Crystal  Symmetry  Case  experiment  Method  Remark  Result
Li$_3$SbTe$_4$  Pm$\bar{3}$m  -  -  DFT-PBE  -  density of states within about 0.2 eV of the Fermi energy 0.582 states/eV per atom
PdMg  P4/mmm  -  -  DFT-PBE  -  density of states within about 0.2 eV of the Fermi energy 0.328 states/eV per atom; ⟨v$_F$⟩ 7.675 10⁵ m/s
In$_2$GaAsBi$_2$  P3m1  pressure: 2 GPa  -  DFT-r2SCAN  -  density of states within about 0.2 eV of the Fermi energy 0.048 states/eV per atom
ZrCo2  Fd-3m  -  -  WC  -  density of states within about 0.2 eV of the Fermi energy 1.237 states/eV per atom
hcp Li  -  under uniaxial strain of +2% in the [11$\bar{2}$0] direction, other dimensions fixed  -  optB88-vdW  -  density of states within about 0.2 eV of the Fermi energy 0.489 states/eV per atom; ⟨v$_F$⟩ 7.646 10⁵ m/s; strain energy 0.622 meV per atom; axial stress under uniaxial loading (tensile positive) 0.400 GPa
CdAsTe3  C2/m  -  -  optB88-vdW  doubtful  density of states within about 0.2 eV of the Fermi energy 0.260 states/eV per atom
InSe  P6$_3$/mmc  -  -  DFT (LDA)  -  density of states within about 0.2 eV of the Fermi energy 0.320 states/eV per atom; ⟨v$_F$⟩ 7.855 10⁵ m/s
ZrTe$_2$  P$\bar{3}$m1  (0001)-plane biaxial strain: +1%  -  PBE+D3(BJ)  -  density of states within about 0.2 eV of the Fermi energy 0.322 states/eV per atom; ⟨v$_F$⟩ 5.078 10⁵ m/s; strain energy 1.468 meV per atom; average in-plane normal stress (+ tensile, − compressive) 0.834 GPa
A15 Cr3Pt  Pm-3n  started as Pm-3n  -  rVV10  -  density of states within about 0.2 eV of the Fermi energy 1.603 states/eV per atom; energy relative to the P63/mmc phase 8.11 meV per atom
NaNiSe$_2$  C2/c  (001)-plane biaxial strain: +2%  -  DFT-PBEsol  -  density of states within about 0.2 eV of the Fermi energy 0.730 states/eV per atom; strain energy 3.055 meV per atom; average in-plane normal stress (+ tensile, − compressive) 1.214 GPa
NiAs-type CrTe  P6$_3$/mmc  (11$\bar{2}$0)-plane biaxial strain: -1.2%  unstrained CrTe (NiAs type, P63/mmc): ordered moment 2.45 μB (for Cr)  DFT-PBE  -  density of states within about 0.2 eV of the Fermi energy 0.711 states/eV per atom; spin polarisation near the Fermi level 38.69 %; largest local spin magnetic moment μ$_{spin}$ 3.139 Bohr magnetons
EuPdCdCu  F$\bar{4}$3m  -  -  rSCAN  doubtful  density of states within about 0.2 eV of the Fermi energy 1.119 states/eV per atom; spin polarisation near the Fermi level 68.42 %
CdCoO$_3$  P4/mmm  pressure: 8 GPa  -  DFT-PBEsol  -  density of states within about 0.2 eV of the Fermi energy 0.632 states/eV per atom; spin polarisation near the Fermi level -75.02 %; largest local spin magnetic moment μ$_{spin}$ 1.632 Bohr magnetons
La4InSnGe4  P4/m  -  -  DFT-PBE  doubtful  density of states within about 0.2 eV of the Fermi energy 0.475 states/eV per atom
Sr$_2$Pd$_2$In  C2/c  (100)-plane biaxial strain: +1.5%  -  DFT-r2SCAN  -  density of states within about 0.2 eV of the Fermi energy 0.388 states/eV per atom; strain energy 2.837 meV per atom; average in-plane normal stress (+ tensile, − compressive) 1.190 GPa
NiAl$_5$  C2/m  -  -  rSCAN  -  density of states within about 0.2 eV of the Fermi energy 0.363 states/eV per atom